Calculated properties

At the AM05 level, the (110) surface of SiSe2 (silicon(IV) selenide) in I-42d (8.0 Å film) shows a valence band maximum below the vacuum level of 6.12 eV.